According to r2SCAN, cubic Ti4C3N (Pm-3m) has a root-mean-square Fermi velocity of 0.64 ×10⁶ m/s, a logarithmic average phonon frequency ω_log of 46 meV, an α²F(ω)/ω-weighted RMS phonon energy of 55 meV, an electron-phonon coupling constant λ times mean square phonon energy of 1100 meV², a median phonon energy weighted by α²F(ω)/ω of 46 meV and a high-energy cut-off of the phonon spectrum of 94 meV. According to HSE06, hexagonal lanthanum indate (LaInO3) (P63cm) has a high-frequency dielectric constant ε∞ of 3.91, a refractive index n of 1.98, a birefringence of 0.005, a reflectance in the transparent region below the gap of 0.108 and an electronic dipole polarizability of 9.21 Å³ per formula unit. At the r²SCAN + SOC level, electrons in monoclinic CuAlTeS (Cc) shows a Seebeck coefficient at 900 K and a carrier concentration of 1e+18 cm⁻³ of -651 μV/K, a Seebeck coefficient at 900 K and a carrier concentration of 1e+19 cm⁻³ of -453 μV/K, a Seebeck coefficient at 900 K and a carrier concentration of 1e+20 cm⁻³ of -263 μV/K and a Seebeck coefficient at 900 K and a carrier concentration of 1e+21 cm⁻³ of -112 μV/K. At the r²SCAN+rVV10 level, stannite Cu2HgSiTe4 shows a gravimetric heat capacity at constant volume (298 K) of 0.219 kJ/(kg K). At the HSE06 + SOC level, holes in trigonal BaZr(PO4)2 (P-3m1) (remark: The holes are so heavy that they may hop rather than move in bands, which the calculation assumes) shows a Seebeck coefficient at 900 K and a carrier concentration of 1e+18 cm⁻³ of 894 μV/K, a Seebeck coefficient at 900 K and a carrier concentration of 1e+19 cm⁻³ of 696 μV/K, a Seebeck coefficient at 900 K and a carrier concentration of 1e+20 cm⁻³ of 497 μV/K and a Seebeck coefficient at 900 K and a carrier concentration of 1e+21 cm⁻³ of 299 μV/K. At the r2SCAN level, tetragonal NdAg2Ge2 (neodymium silver germanide) (I4/mmm) shows a 1D u_rms(Nd) at 0 K of 0.037 angstrom, a 1D u_rms(Ag) at 0 K of 0.043 angstrom and a 1D u_rms(Ge) at 0 K of 0.042 angstrom. At the r²SCAN+U level, rhombohedral GaVF6 (gallium vanadium fluoride) (R-3) (600 K) shows a frequency below which phonons contribute 50% of κL in 100 nm grains of 91 cm-1 and a frequency below which phonons contribute 90% of κL in 100 nm grains of 353 cm-1. At the r²SCAN + SOC level, tetragonal Ba4Bi2O (barium bismuth oxide) (I4mm) (remark: The undoped crystal's own electrons and holes change the coefficient by 10 μV/K or more up to 10¹⁸ per cm³ at 600 K and up to 10¹⁹ at 900 K, and the second set's often at heavier doping and lower temperature too. Those values hang on the gap, and on giving electrons and holes the same relaxation time. r2SCAN usually makes a gap too narrow. HSE06 gives these bands a gap of 0.49 eV) shows an intrinsic charge-carrier density (ni, 300 K) of 2.6e+15 cm^-3, an intrinsic charge-carrier density (ni, 600 K) of 3.3e+17 cm^-3 and an intrinsic charge-carrier density (ni, 900 K) of 2.6e+18 cm^-3.